Compound; Space group; Method; Result
ordered Ru8Si0.5Ge0.5; C2/m, #12; DFT (r2SCAN); "mean distance from Ge to its 12 nearest neighbours 2.737 Å; mean distance from Si to its 12 nearest neighbours 2.714 Å"
CaRhFeAs2; F222, #22; DFT (PBEsol); density of states within about 0.4 eV of the Fermi level 0.648 states/eV per atom